When Ba4Bi2O (barium bismuth oxide) [I4mm, #107] is calculated with vdW-DF-cx, the formation energy from the elements is -1.66 eV per atom. We ran HSE06 on Ti2NbSb (titanium niobium antimonide) [Ama2, #40] (remark: doubtful: it includes the strain energy of another functional's geometry) and found that its formation energy from the elements is -0.42 eV per atom. We ran r2SCAN+rVV10 on CaOF [C2/m] and found that its formation energy from the elements is -3.25 eV per atom. We ran vdW-DF2 on BaZnSb2 (barium zinc antimonide) [I4/mmm, #139] (remark: doubtful: it includes the strain energy of another functional's geometry) and found that its formation energy from the elements is -0.56 eV per atom. We ran WC on BaPbTa2Se6 (barium lead tantalum selenide) [P4/mmm, #123] (remark: doubtful: it includes the strain energy of another functional's geometry) and found that its formation energy from the elements is -0.75 eV per atom. When TaO2 (tantalum oxide) [P2_1/c, #14] is calculated with r²SCAN, the formation energy from the elements is -2.85 eV per atom. When Cd3Zn2STe4 [R3m] is calculated with PBEsol, the formation energy from the elements is -0.38 eV per atom. We ran PET-OMat-S (machine-learned potential) on Ti2Fe2RhNiAl2 [P-4m2] and found that its formation energy from the elements is -0.65 eV per atom. When CsNaZnS2 [C2/c] is calculated with vdW-DF2 (remark: doubtful: it includes the strain energy of another functional's geometry), the formation energy from the elements is -1.41 eV per atom. We ran PBEsol on Zn2PtO4 (zinc platinum oxide) [Cmmm, #65] and found that its formation energy from the elements is -1.05 eV per atom. When Ru2PtNiSi4 [Amm2] is calculated with PET-OMat-S (machine-learned potential), the formation energy from the elements is -0.50 eV per atom. When Sc3As2Se [C2/m] (C2/m order) is calculated with MACE-MPA-0 (machine-learned potential), the formation energy from the elements is -1.50 eV per atom. When the Cu-Au-Sn compound CuAuSn [R-3m, #166] is calculated with r²SCAN, the formation energy from the elements is 0.00 eV per atom. We ran RPA@r2SCAN on 1T-SnSe2 [P-3m1] (remark: doubtful: it includes the strain energy of another functional's geometry) and found that its formation energy from the elements is -0.43 eV per atom. Experiment gives it a formation enthalpy of -124.7 kJ/mol (298 K). When Cu2CoSiTe4 [I-42m, #121] is calculated with r²SCAN (remark: not the ground state), the formation energy from the elements is -0.11 eV per atom. When LaCo6As2 (lanthanum cobalt arsenide) [P4/mmm, #123] is calculated with r²SCAN (remark: doubtful), the formation energy from the elements is -0.38 eV per atom.